Computed values

Nb3N2 (#71) / DFT (r2SCAN) / Vzz(N): -0.66 10²¹ V/m² / ηQ(N): 0.34 / ¹⁴N NQR frequency ν_+: 0.271 MHz
N2O (dinitrogen monoxide) (#62) / DFT (r2SCAN) / Vzz(N): -0.60 10²¹ V/m² / ηQ(N): 0.02 / ¹⁴N NQR frequency ν_+: 0.245 MHz